When tetragonal ScZr2Si2 (P4/mbm, No. 127) is calculated with r²SCAN, the average interband ε₂ between 800 and 2500 nm is 30.
When tetragonal Cr2Co3Zn (P4/mmm, No. 123) is calculated with r²SCAN, the average interband ε₂ between 800 and 2500 nm is 35.
We ran r²SCAN on tetragonal Hf2Ni2Sn (P4_2/mnm, No. 136) and found that its average interband ε₂ between 800 and 2500 nm is 40.
We ran r²SCAN on ZrRh3In2 (Cmmm) and found that its average interband ε₂ between 800 and 2500 nm is 27.
When hexagonal Y4C2BiSb (P-6m2, No. 187) is calculated with r²SCAN, the average interband ε₂ between 800 and 2500 nm is 16.
When rhombohedral Ni3PdGa3Al (R3, No. 146) is calculated with r²SCAN, the average interband ε₂ between 800 and 2500 nm is 38.
When tetragonal TaRhGa2 (P4/mmm, No. 123) is calculated with r²SCAN, the average interband ε₂ between 800 and 2500 nm is 32.
When monoclinic Cu2ScSe3 (C2/m, No. 12) is calculated with r²SCAN, the average interband ε₂ between 800 and 2500 nm is 7.6.